Simulation summary

Within r2SCAN, NbInO<sub>3</sub> (R-3, no. 148) is found to have a magnetization M of 0.0 μB/atom.
Ca3MgSe4 (Pm-3m) was studied in r²SCAN+rVV10, where its average volume per atom equals 25 Å^3/atom.
ScTlSiSeS<sub>3</sub> (P2<sub>1</sub>, no. 4) was studied in r2SCAN, where its average volume per atom equals 24 Å^3/atom.
Within r2SCAN, Ga<sub>36</sub>AsN<sub>35</sub> (P3m1, no. 156) is found to have a mass density of 6.11 g/cm^3 and a cohesive energy of 4.39 eV atom⁻¹.
Within HSE06, AlAg<sub>5</sub>Te<sub>4</sub> (P-42m, no. 111) is found to have a theoretical VBM–CBM gap of 0.0 eV.
Within r²SCAN+rVV10, Be<sub>3</sub>MgSe<sub>4</sub> (Pm, no. 6) is found to have a formation energy of -1.0 eV atom⁻¹.
Within r2SCAN, Al<sub>4</sub>Pd<sub>2</sub>Ni<sub>13</sub>Ta (P4/m, no. 83) is found to have a magnetization M of 0.1 μB/atom.
Within r²SCAN+rVV10, Cu<sub>2</sub>KAsSe<sub>4</sub> (I-42m, no. 121) is found to have an average volume per atom of 24 Å^3/atom.
Within r2SCAN, Co<sub>2</sub>Ta<sub>2</sub>GeSi (I-42d, no. 122) is found to have a theoretical minimum direct band gap of 1.47 eV.
The (11-1) surface of Cs2PbSe2 (P21/c) was studied in r²SCAN+rVV10, where its specific surface energy equals 0.2 J/m².
CsPaAs2 (R-3m) was studied in r²SCAN+rVV10, where its theoretical minimum direct band gap equals 1.34 eV.
H at an interstitial site in CuPd<sub>3</sub>RhSc<sub>5</sub> (P4/nmm, no. 129) was studied in r2SCAN, where its interstitial hydrogen binding energy equals 1.03 eV, its volume occupied by a single inserted H atom equals 2.1 Å³ and its change in total magnetic moment of the cell on adding one H atom equals -0.84 Bohr magnetons.
luzonite AlGa<sub>3</sub>As<sub>4</sub> was studied in r²SCAN+rVV10, where its mass density equals 4.93 g/cm^3, its decomposition energy (negative if stable) equals 3 meV per atom and its cohesive energy equals 3.61 eV atom⁻¹.
The (11-20) surface of Be3AlN3 (R3m) was studied in r2SCAN, where its ionization potential (IP) equals 5.6 eV.
Within r²SCAN+U+rVV10, Co2MoO4(TeO3) (R3) is found to have an average volume per atom of 15 Å^3/atom.
Within r2SCAN, Ag2Ga2AlO5(OH) (P21/m) is found to have a formation energy of -1.8 eV atom⁻¹.